TlAgZn2As2S6 in I-42m, (301) facet by r²SCAN (remark: perhaps lowered by a distortion) → surface energy 0.36 J/m2